Calculated properties

PBEsol predicts that Mn₂Ir₇ [P3̄1m, no. 162] (remark: not the ground state) has a crystallographic density D_x of 19.99 g cm⁻³, a mean NN distance of 2.609 angstrom, a cell length a of 4.632 angstrom, a unit-cell parameter c of 6.509 angstrom and an average nearest-neighbor distance at the 12-coordinate Mn site of 2.641 angstrom.

HSE06 predicts that HgAg₂SiSTe₃ [Cm, no. 8] has a theoretical E_g of 1.1 eV.

LDA gives Pt₂TiSe₃Te₃ [P31m, no. 157] ((0001) in-plane biaxial strain of +1.2%) a density of states within about 0.2 eV of the Fermi energy of 0.180 states/eV per atom.

r²SCAN+rVV10+SOC gives C₄H₁₂F₄O₂Te₂Pb₂ [P1̄, no. 2] (pressurized to 4.5 GPa) an effective mass of electrons of 0.78 m₀.

r²SCAN+D3(BJ) predicts that C₂H₆Cd [P2₁/c, no. 14] (+4.5% shear, axes [010] and [100]) (remark: doubtful) has a directional harmonic mean hole mass ⟨1/m_h*⟩⁻¹ of 1.358 m₀.

PBEsol predicts that Cu₃Pt₂Mo₃ [R32, no. 155] has a volume per atom of 14 Å3/atom.

SCAN+rVV10 predicts that Cu₅MnAs [P4/mmm, no. 123] (pressurized to 5 GPa) has a density of states within about 0.2 eV of the Fermi energy of 0.426 states/eV per atom, a spin polarization near the Fermi level of -16.26 % and a maximum local spin moment of 4.047 μB.

rVV10 gives TiCdN₂ [P3m1, no. 156] a theoretical lowest direct bandgap of 0.643 eV.

PBEsol gives YCd [Pm3̄m, no. 221] (lattice fixed to that of ZnY) a C44 of 65.14 GPa and a ν_VRH of 0.364.

r²SCAN gives In₂Sn₂Ag₃Cu₃ [Pm, no. 6] a crystallographic density D_x of 8.686 g cm⁻³, a mean NN distance of 2.676 angstrom, a cell length a of 5.533 angstrom, a b of 4.199 angstrom, a unit-cell parameter c of 8.240 angstrom and a lattice angle β of the conventional cell of 101.5 degrees.

rVV10 gives C₃H₆Te [P2₁/c, no. 14] a theoretical E_g of 0.8 eV.

optB86b-vdW gives TiVSTe3 [P3m1] a density of states within about 0.2 eV of the Fermi energy of 0.659 states/eV per atom, a spin polarization near the Fermi level of 50.52 % and a maximum local spin moment of 1.365 μB.